With r2SCAN+rVV10 with HSE06 band edges, we obtain for a selenium vacancy (VSe) in monoclinic Mg₃TeSe₂ (#9) (Wyckoff site 4a, x = 0.39, y = 0.25, z = 0.63) (remark: further charges may be stable) a zero-phonon line for hole capture in charge state +1 of 1.63 eV, a Franck–Condon relaxation energy on hole trapping by the +1 charge state of 1.18 eV, a mean phonon energy Eph for capture of a hole by the +1 charge state of 20 meV, a Huang–Rhys factor S (lower bound, hole capture, q = +1) of 58.1 and a classical energy barrier for hole capture by multiphonon emission at charge +1 of 0.04 eV.
Calculations on the (101̄) face of triclinic CuIrF₆ (#2) (terminated by a half-occupied layer of F over 2 F, CuIr, 2 F, 2 F, 2 F, CuIr, 2 F, 2 F, 2 F, CuIr, 2 F and 2 F) with DFT-r2SCAN yield a mean tensile surface stress (τ11 + τ22)/2 of 1.4 N/m.
Calculations on the random-alloy phase of (Ga₀.₂₅Al₀.₇₅)₂O₃ (#167) with DFT-r2SCAN yield an enthalpy of mixing of 9.0 meV atom⁻¹, a mixing enthalpy interaction parameter of 0.119 eV per shared site, a density of 4.66 g cm⁻³ and a departure of the cell volume from Vegard's law (positive if larger) of 0.1 %.
With r2SCAN+rVV10, we obtain for the (110) face of orthorhombic Ag₂GeTe₂Se (#36) (terminated by GeTeSe over Ag) a surface energy per unit area of 0.32 J m⁻².
With DFT-r2SCAN, we obtain for the (101̄0) face of hexagonal CaCdSn (#189) (terminated by Ca over Sn) a Ca surface-atom displacement along the outward normal, referenced to the slab center of -0.10 Å.
With r2SCAN+rVV10, we obtain for a neutral tin vacancy (VSn) in orthorhombic ZrSnS₃ (#62) (in the tin-rich limit) a ΔM_net of 0.0 μ_B.
Calculations on the (20-1) surface of Ba2Mn2As2O (C2/m) (ending in As over Mn) with DFT-r2SCAN yield an offset of occupied surface levels above the VB edge of 0.62 eV and a mean tensile surface stress (τ11 + τ22)/2 of 0.1 N/m.
With r2SCAN with HSE06 band edges, we obtain for a lithium vacancy (VLi) in triclinic Li₆Nb₂O₇ (#2) (2i site, fractional coordinates 0.26, 0.12, 0.15, growth regime where this defect forms most readily) (remark: further charges may be stable; By its imaginary polar vibration the perfect crystal would distort at 0 K, and these numbers are for the undistorted form) a formation energy with the Fermi level at midgap of 0.61 eV.
With r2SCAN+rVV10, we obtain for the random-alloy phase of Ti₃Te₃Se (#12) a formation energy per atom of -0.98 eV per atom.
Calculations on the random-alloy phase of Ta₂V₀.₉₁₇Ni₀.₀₈₃O₆ (#136) with r2SCAN+U yield an average V–O nearest-neighbor distance of 2.12 Å and an average Ni–O nearest-neighbor distance of 2.10 Å.
Calculations on the (010) face of monoclinic Cu₂CdSnSeS₃ (#8) (terminated by CuS over CdSnSeS, from the bulk band edges) with DFT-r2SCAN yield an E_vac − E_CBM of 5.35 eV.
Calculations on Au migration by the interstitial mechanism in InP (zinc-blende, charge +1) with RPA+ on r2SCAN's orbitals yield a migration barrier in all three dimensions of 0.56 eV.